Computed values

[ωB97M-V//ωB97X-D3(BJ)] reaction HNO⁺(g) → NH⁺(g) + O(g) (remark: not checked against measurements; a ground state's spin is unsure): reaction energy for dissociation at 0 K = 8.43 eV
[ωB97M-V//ωB97X-D3(BJ)] gas-phase dissociation CpH⁺ → C5H5⁺ (SMILES [C]1=CCC=C1) + H, parent molecule: cyclopentadiene (remark: not checked against measurements): reaction energy for dissociation at 0 K = 4.66 eV
[ωB97M-V//ωB97X-D3(BJ)] the gas-phase dissociation Ta(NtBu)(NEt2)2⁻ → Ta(NtBu)(NEt2) + NEt2⁻ (remark: not checked against measurements): reaction energy for dissociation at 0 K = 3.80 eV
[ωB97M-V//ωB97X-D3(BJ)] gas-phase dissociation SiF(NMe2)2⁺ → Si(NMe2)2⁺ + F (remark: not checked against measurements): reaction energy for dissociation at 0 K = 6.35 eV
[ωB97M-V//ωB97X-D3(BJ)] gas-phase dissociation Ta(NEtMe)2⁻ → Ta(NEtMe) + NEtMe⁻ (remark: not checked against measurements; a ground state's spin is unsure): reaction energy for dissociation at 0 K = 3.43 eV
[ωB97M-V//ωB97X-D3(BJ)] the gas-phase dissociation HfCl3(OiPr)⁻ → HfCl3 + OiPr⁻ (remark: not checked against measurements): reaction energy for dissociation at 0 K = 4.35 eV
[ωB97M-V//ωB97X-D3(BJ)] gas-phase dissociation AlCpMe2⁺ → AlMe2⁺ + Cp (remark: not checked against measurements): reaction energy for dissociation at 0 K = 1.52 eV
[ωB97M-V//ωB97X-D3(BJ)] gas-phase reaction AlCl2(AsH3)⁻ (weakly bound complex) → AlCl(AsH3)⁻ + Cl (remark: not checked against measurements): reaction energy for dissociation at 0 K = 5.28 eV